The (0001) surface of hcp Co in P63/mmc (17.8 Å film) was studied in DFT-PBE, where its E_surf equals 2.14 J m-2. When Co (β (HCP), P63/mmc) is measured, the mean surface energy is 2.1 J/m².

Within SevenNet-l3i5 (machine-learned potential), VFeBi in F-43m, cubic is found to have a mean atomic volume of 17.3 A^3/atom.

Within DFT (r2SCAN), C49 ZrSi2 is found to have a DOS within ~0.2 eV of E_F of 0.195 states/eV per atom.

Ga3Al3As3Bi2Sb in Cm, monoclinic was studied in PET-OMat-S (machine-learned potential) (remark: without LO-TO splitting), where its highest phonon wavenumber at q = 0 (without LO–TO splitting) equals 300 cm-1.

The (110) surface of ScAuGe in F-43m (4.4 Å film) was studied in optB88-vdW (remark: doubtful: it includes the strain energy of another functional's geometry), where its E_surf equals 1.45 J m-2.

the KScBr4 (0 1 0) surface in Cmmm, orthorhombic (film thickness 10.6 Å) was studied in DFT-PBE, where its calculated E_gap equals 2.55 eV.

the WRuO4 (0 1 0) surface in Cmmm, orthorhombic (film thickness 10.3 Å) was studied in vdW-DF-C09, where its DOS within ~0.2 eV of E_F equals 0.445 states/eV per atom.

the ordered Zr0.5Ti0.5O2 (0 1 0) surface in P2_1/m, monoclinic (film thickness 3.8 Å) was studied in HSEsol, where its CBM depth below vacuum equals 3.03 eV.

Na-site Cd (14-fold site) in alpha-NaHg (6.25% Cd doping) was studied in DFT-PBE, where its DOS within ~0.4 eV of E_F equals 0.388 states/eV per atom.

Sn3SiS8 in C2 was studied in DFT-PBEsol, where its directionally averaged hole effective mass (harmonic mean) equals 0.806 mₑ.

the Fe2P-type Pt2Ge (10-10) surface in P-62m, hexagonal (film thickness 17.7 Å) was studied in DFT-PBE, where its vacuum work function equals 4.99 eV.

Within vdW-DF2, S-site As (site 2 of 4) in HfSn3S8 in P2/m, monoclinic (12.5% As doping) is found to have a calculated energy of the lowest unoccupied state relative to the highest occupied state of 0.000 eV.

ordered InP0.5As0.5 in R3m, rhombohedral (+3% in-plane biaxial strain, (0001)-oriented (pseudocubic {111})) was studied in DFT-PBEsol, where its calculated energy of the lowest unoccupied state relative to the highest occupied state equals 0.047 eV.

Within DFT (LDA), YVS6 in Pm, monoclinic is found to have a calculated E_gap of 0.00 eV.

Within DFT (r2SCAN), a sheet of CdTeMoO6 in P-42_1m, tetragonal (1 monolayer) (remark: doubtful) is found to have a directionally averaged hole effective mass (harmonic mean) of 5.702 mₑ.

Within DFT (LDA), the B2NP (11-20) surface in P3m1, trigonal (film thickness 5.8 Å) is found to have a calculated minimum direct energy gap of 1.042 eV.